DFT results

InAlIrO6 [P-31c]; DFT (r2SCAN); calculated band gap: 0.6 eV
Cu2AlBr6 [Ibam]; hybrid DFT (HSE06); calculated band gap: 0.5 eV